First-principles data

GGA-PBEsol gives C interstitial at the asymmetric Σ27 (1 -4 1)/(-11 -4 5) grain boundary in bcc Mo (θ = 35.4°) (MLIP stability rank 50/67 (rank 1 most stable), solute coverage 0.79 atoms/nm²) (remark: not checked against measurements) a solute energy relative to that at its most favourable site in bulk Mo (negative values indicate a segregation tendency) of -0.35 eV.